DFT results

LAK on r2SCAN geometries predicts that an O atom (neighbours Ga at 1.84 Å (which has 3 O), Ga at 1.92 Å (4 O), In at 2.12 Å (6 O); 2.73 Å from the defect) at an O vacancy (charge +1; the missing O was bonded to 3 In and 1 Ga; nearest metals Ga at 1.8 Å, In at 2.3 Å, In at 2.6 Å, In at 2.7 Å and In at 3.7 Å) in amorphous In-Ga-Zn-O (In:Ga:Zn = 3:2:1) (remark: not checked against measurements; a learned potential made the glass; this form is never the stable one in HSE06) has a contact hyperfine parameter for O-17 of -74.8 MHz, a smallest-magnitude principal component of the oxygen-17 hyperfine interaction of -65.2 MHz, an intermediate-magnitude principal value of the ¹⁷O hyperfine tensor of -65.5 MHz and a ¹⁷O hyperfine principal value (largest in magnitude) of -93.8 MHz.

r²SCAN gives an O atom (neighbours Zn at 1.89 Å (which has 4 O), In at 2.06 Å (5 O), In at 2.11 Å (5 O); H at 2.29 Å; 2.29 Å from the defect) at interstitial H (charge 0; as H on metal; nearest metals In at 2.3 Å, In at 2.5 Å, In at 2.6 Å, Ga at 2.7 Å and In at 2.8 Å) in amorphous InGaZnO4 of low density (4.75 g/cm³) (remark: a learned potential made the glass; the structure isn't a minimum in HSE06; this form is never the stable one in HSE06) a contact hyperfine parameter for O-17 of -49.1 MHz, a smallest-magnitude principal component of the oxygen-17 hyperfine interaction of -33.3 MHz, an intermediate-magnitude principal value of the ¹⁷O hyperfine tensor of -34.5 MHz and a ¹⁷O hyperfine principal value (largest in magnitude) of -79.5 MHz.

r²SCAN predicts that an O atom (neighbours Zn at 1.91 Å (which has 3 O), Zn at 1.99 Å (4 O), Zn at 2.14 Å (5 O), In at 2.24 Å (4 O); 3.3 Å from the defect) at an O vacancy holding one H (charge 0; as H on metal; the missing O was bonded to 1 In and 2 Zn; nearest metals Zn at 1.8 Å, Zn at 2.0 Å, In at 2.1 Å, In at 3.2 Å and Zn at 3.3 Å) in amorphous In-Zn oxide (In:Zn = 1:2) (remark: not checked against measurements; a learned potential made the glass; it may ionize in a larger cell; this form is never the stable one in HSE06) has a contact hyperfine parameter for O-17 of -94.0 MHz, a smallest-magnitude principal component of the oxygen-17 hyperfine interaction of -87.0 MHz, an intermediate-magnitude principal value of the ¹⁷O hyperfine tensor of -87.0 MHz and a ¹⁷O hyperfine principal value (largest in magnitude) of -108 MHz.

LAK on r2SCAN geometries gives an O atom (neighbours Ga at 1.80 Å (which has 4 O), Zn at 1.91 Å (4 O), Zn at 2.00 Å (4 O); 2.57 Å from the defect) at interstitial H (charge 0; as H on metal; nearest metals Zn at 1.7 Å, Zn at 1.7 Å, Ga at 2.5 Å, Zn at 2.9 Å and In at 3.4 Å) in amorphous In-Ga-Zn-O (In:Ga:Zn = 1:3:6) (remark: a learned potential made the glass; the structure isn't a minimum in HSE06; this form is never the stable one in HSE06) a contact hyperfine parameter for O-17 of -15.3 MHz, a smallest-magnitude principal component of the oxygen-17 hyperfine interaction of -0.5 MHz, an intermediate-magnitude principal value of the ¹⁷O hyperfine tensor of -0.6 MHz and a ¹⁷O hyperfine principal value (largest in magnitude) of -45.0 MHz.

LAK on r2SCAN geometries gives an O atom (neighbours Zn at 1.87 Å (which has 4 O), In at 2.08 Å (6 O), In at 2.20 Å (6 O); 2.63 Å from the defect) at an O vacancy (charge +1; the missing O was bonded to 1 In and 3 Zn; nearest metals In at 1.8 Å, Zn at 1.9 Å, Zn at 2.2 Å, Zn at 2.6 Å and Zn at 3.3 Å) in amorphous In-Zn mixed oxide with a molar In-to-Zn ratio of 1:1 (remark: not checked against measurements; a learned potential made the glass; it may ionize in a larger cell; this form is never the stable one in HSE06) a contact hyperfine parameter for O-17 of -51.4 MHz, a smallest-magnitude principal component of the oxygen-17 hyperfine interaction of -41.0 MHz, an intermediate-magnitude principal value of the ¹⁷O hyperfine tensor of -41.2 MHz and a ¹⁷O hyperfine principal value (largest in magnitude) of -72.0 MHz.

LAK on r2SCAN geometries gives an O atom (neighbours Ga at 1.85 Å (which has 3 O), In at 2.14 Å (5 O), In at 2.19 Å (6 O); 3.09 Å from the defect) at an O vacancy (charge +1; the missing O was bonded to 3 Ga; nearest metals Ga at 1.6 Å, Ga at 1.8 Å, Ga at 2.4 Å, Ga at 3.6 Å and Ga at 3.7 Å) in amorphous In-Ga-Zn-O (In:Ga:Zn = 1:4:1) (remark: not checked against measurements; a learned potential made the glass; this form is never the stable one in HSE06) a contact hyperfine parameter for O-17 of -46.0 MHz, a smallest-magnitude principal component of the oxygen-17 hyperfine interaction of -34.3 MHz, an intermediate-magnitude principal value of the ¹⁷O hyperfine tensor of -34.9 MHz and a ¹⁷O hyperfine principal value (largest in magnitude) of -68.8 MHz.

LAK on r2SCAN geometries predicts that an O atom (neighbours Ga at 1.90 Å (which has 3 O), Ga at 1.91 Å (4 O), Ga at 1.92 Å (4 O); 3.18 Å from the defect) at an O vacancy holding one H (charge 0; as H on metal; the missing O was bonded to 3 Ga; nearest metals Ga at 1.7 Å, Ga at 1.8 Å, Ga at 2.4 Å, Ga at 3.4 Å and Ga at 3.7 Å) in amorphous Ga-Zn mixed oxide with a molar Ga-to-Zn ratio of 5:1 (remark: not checked against measurements; a learned potential made the glass; this form is never the stable one in HSE06) has a contact hyperfine parameter for O-17 of -50.9 MHz, a smallest-magnitude principal component of the oxygen-17 hyperfine interaction of -40.6 MHz, an intermediate-magnitude principal value of the ¹⁷O hyperfine tensor of -41.0 MHz and a ¹⁷O hyperfine principal value (largest in magnitude) of -71.1 MHz.

HSE06 on r2SCAN geometries predicts that an O atom (neighbours Ga at 1.84 Å (which has 3 O), Zn at 2.11 Å (5 O), In at 2.17 Å (5 O), In at 2.35 Å (5 O); 2.35 Å from the defect) at an O vacancy (charge +1; the missing O was bonded to 1 In, 2 Ga and 1 Zn; nearest metals Ga at 1.9 Å, Zn at 2.0 Å, In at 2.3 Å, Ga at 2.5 Å and Ga at 3.1 Å) in amorphous In-Ga-Zn-O (In:Ga:Zn = 1:2:1) (remark: not checked against measurements; a learned potential made the glass; this form is never the stable one in HSE06) has a contact hyperfine parameter for O-17 of -68.4 MHz, a smallest-magnitude principal component of the oxygen-17 hyperfine interaction of -53.2 MHz, an intermediate-magnitude principal value of the ¹⁷O hyperfine tensor of -53.8 MHz and a ¹⁷O hyperfine principal value (largest in magnitude) of -98.2 MHz.